First-principles data

Q: What does GW (G0W0@r²SCAN) give for orthorhombic ZrCaO3?
A: The computed bandgap is 6.27 eV.